{"formula": "KFeSi₃O₈", "sg": "P3", "case": "element: Li", "xc": "r2SCAN+U", "mean lithium binding energy at interstitial sites [eV]": 2.22, "average lithium insertion voltage [V]": 2.22, "volumetric swelling on lithium uptake [%]": -1.6, "inserted Li per f.u.": 1, "ΔE vs. competing phases (Li-filled host) [meV per atom]": 47}
{"formula": "NiV₂O₆", "sg": "C2/m", "case": "element: Li", "xc": "r2SCAN+U", "mean lithium binding energy at interstitial sites [eV]": 2.95, "average lithium insertion voltage [V]": 2.95, "volumetric swelling on lithium uptake [%]": -14.8, "ΔE vs. competing phases (Li-filled host) [meV per atom]": 27}